Simulation summary

crystal, symmetry, method, heat of formation [eV atom⁻¹]
tetragonal Pb2CSn, "P-4m2, No. 115", DFT (PBEsol), 0.9